Simulation summary

compound; space group; method; result
Cs2Y2Te3Se; P3m1; r2SCAN+rVV10; "Vzz at the Se nucleus -2.60 ×10²¹ V/m²; Se quadrupolar asymmetry parameter ηQ 0.00"
Lu5Pd2In4; Pbam; r2SCAN; V/N 22.9 A^3/atom
YZr2Cu6; P6/mmm; r2SCAN; "Vzz at the Cu nucleus 6.54 ×10²¹ V/m²; Cu quadrupolar asymmetry parameter ηQ 0.35; magnitude of the Cu quadrupole coupling constant 34.8 MHz; frequency of the uppermost Cu NQR line 17.8 MHz"
ScZr2TaC4; P2/m; r2SCAN; "magnitude of the Ta quadrupole coupling constant 627 MHz; frequency of the uppermost Ta NQR line 129 MHz"
Ti3Mn2Ga; P4/mmm; r2SCAN; interband ε2 averaged over 800–2500 nm 24
Nb5W4Al; P4/mmm; r2SCAN; "shear modulus 79.1 GPa; Young's modulus (Y) 212 GPa; Poisson coefficient 0.34; density ρ 12.1 g cm⁻³; hydrostatic bulk modulus 218 GPa; universal anisotropy 0.14"
La3Au8Al3; C2/m; r2SCAN; "elastic modulus c44 31.6 GPa; elastic modulus c55 24.4 GPa; elastic modulus c66 45.4 GPa; elastic modulus c15 1.7 GPa; elastic modulus c25 -5.2 GPa; elastic modulus c35 0.8 GPa"
Rb3PrTb2Se6; C2/m; r2SCAN+rVV10; "me* along b 0.47 m₀; electron effective mass along a 0.47 m₀; conduction-band effective mass normal to the (001) plane 0.70 m₀"
KB3N2H12; Cmcm; r2SCAN; formation energy -0.39 eV per atom
Ti4CuC2; Cmcm; r2SCAN; "L* 71; colour parameter a* 1; CIELAB b* -1; colour coordinate C* (CIELAB) 2"
Li3CoGa3O8; R-3m; r2SCAN+U; "magnitude of the Co quadrupole coupling constant 151 MHz; frequency of the uppermost Co NQR line 32.4 MHz; Vzz at the Ga nucleus 3.19 ×10²¹ V/m²; Ga quadrupolar asymmetry parameter ηQ 0.09; magnitude of the Ga quadrupole coupling constant 13.2 MHz; frequency of the uppermost Ga NQR line 6.61 MHz"
Tb2Pt9Ge3; C2/c; r2SCAN; density of states at the Fermi level with spin-orbit coupling 0.36 per eV per atom